When SnMg4GeO8 in No. 156 is calculated with r2SCAN50, the computed band gap is 7.82 eV.

When LiYSeTe in R3m is calculated with mTASK, the computed band gap is 2.43 eV.